Compound, Space group, Case, Functional, Computed lowest direct band-gap energy E_dir [eV]
tetragonal AuGaSnS4, I-4, on the lattice of AgGaSnS4, r²SCAN+SOC, 1.139